First-principles data

Task: estimate the Boltzmann equation in PET-OMAD (on a structure that the potential relaxed and DFT didn't) result for CuYS₂ [No. 156] (temperature: 300).
Answer: mean LTC at 300 K (phonon Boltzmann equation, machine-learned force field) 5.10 W m-1 K-1, phonon thermal conductivity in the direction of highest conductivity at 300 K from Boltzmann transport calculations with an ML potential 5.30 W m-1 K-1, κL along the lowest-κ direction at 300 K (MLIP, BTE) 4.70 W m-1 K-1, κL anisotropy (max/min) at 300 K from the phonon BTE with an ML potential 1.13, direction-averaged LTC in the isotopically pure limit at 300 K (MLP-based phonon BTE) 5.10 W m-1 K-1 and MLIP-BTE average phonon linewidth normalized by frequency at 300 K 2.3 %

Task: estimate the Boltzmann equation in PET-MAD (on a structure that the potential relaxed and DFT didn't) result for NaRbO [No. 129] (temperature: 300).
Answer: mean LTC at 300 K (phonon Boltzmann equation, machine-learned force field) 1.80 W m-1 K-1, phonon thermal conductivity in the direction of highest conductivity at 300 K from Boltzmann transport calculations with an ML potential 2.20 W m-1 K-1, κL along the lowest-κ direction at 300 K (MLIP, BTE) 1.10 W m-1 K-1, κL anisotropy (max/min) at 300 K from the phonon BTE with an ML potential 2.08, direction-averaged LTC in the isotopically pure limit at 300 K (MLP-based phonon BTE) 1.80 W m-1 K-1 and MLIP-BTE average phonon linewidth normalized by frequency at 300 K 5.6 %